## orthorhombic PdSn₃Sr₂ (Fmmm), Eu substituting for Sr (next to 2 Pd and 10 Sn), 25% Eu doping
HSEsol results
density of states within about 0.4 eV of the Fermi energy: 0.366 states/eV per atom
spin polarisation in the vicinity of the Fermi level: -0.03 %
net spin magnetic moment per cell: 7.125 μB
max. atomic spin moment m_s: 7.004 μB

## rhombohedral O₆RuScSr₂ (R3̄), neutral O self-interstitial, 30-atom host supercell, chemical potentials taken from the elemental phases
MACE-MPA-0 (machine-learned potential) results
remark: not the ground state
formation enthalpy: 1.01 eV

## (101̄0) trigonal Ba₂MnSe₆Ti surface (P3̄m1), 12.0 Å thick
hybrid DFT (HSE06) results
remark: not the ground state; doubtful: it includes the strain energy of another functional's geometry
surface energy γ: 0.19 J/m^2

## (110) tetragonal IrTaTi₂ surface (P4/mmm), 4.4 Å thick
hybrid DFT (HSE06) results
calculated band gap: 0.00 eV

## tetragonal GaRh₄Sc₂Zn (P4/mmm), neutral Sc on the Ga site, 32-atom host supercell, chemical potentials taken from the elemental phases
BEEF-vdW results
remark: doubtful: it includes the strain energy of another functional's geometry
formation enthalpy: 0.11 eV

## Ti5Ru4Al (P4/mmm), (110) surface, 6.5 Å film
hybrid DFT (HSE06) results
work function Φ: 4.63 eV

## tetragonal CuIn₂LiSe₄ (I4̄2m)
DFT (r2SCAN) results
lattice parameter a: 5.871 Å
c: 11.74 Å

## NiAs-type SnCu (P63/mmc), Ti substituting for Sn, 1 in 16
DFT (PBEsol) results
density of states within about 0.4 eV of the Fermi energy: 0.422 states/eV per atom
spin polarisation in the vicinity of the Fermi level: 5.22 %
net spin magnetic moment per cell: 0.803 μB
max. atomic spin moment m_s: 0.500 μB

## (110) wolframite-type scandium orthotantalate surface, 11.0 Å thick
HSE03 results
calculated band gap: 4.65 eV

## Al₄CoGe₂Y₂, (001)-oriented slab, ~10 Å thick, indexed on the ordered crystal's axes, outermost Y replaced by La
AM05 results
remark: doubtful
work function Φ: 0.99 eV

## CoPTe (P21/c), (010) surface, 11.5 Å film
DFT (r2SCAN) results
E_vac − E_VBM: 4.91 eV

## tetragonal Pd₉Ta₂V (P4/mmm), neutral missing Ta atom, 24 atoms/cell
DFT (r2SCAN) results
remark: not the ground state
avg. 1NN radial relaxation around the defect (+ outward, − inward): 0.012 Å
largest displacement magnitude among host-lattice atoms: 0.239 Å

## rhombohedral Ag₂Pt₃ (R3̄m)
rev-vdW-DF2 results
remark: doubtful: it includes the strain energy of another functional's geometry
formation enthalpy: -0.01 eV/atom

## Zr2WGe2 (P4/mbm), Hf substituting for Zr, 1 in 12
r2SCAN+SOC results
density of states within about 0.4 eV of the Fermi energy: 0.304 states/eV per atom

## orthorhombic PbSn₃Te₄ (Cmmm), Cl substituting for Te (next to 2 Pb and 4 Sn), site fraction 1/16
rev-vdW-DF2 results
calculated energy of the lowest unoccupied state relative to the highest occupied state: 0.000 eV

## monoclinic PdSe₄Sn (P2/m)
DFT-LDA results
remark: doubtful: it includes the strain energy of another functional's geometry
formation enthalpy: -0.33 eV/atom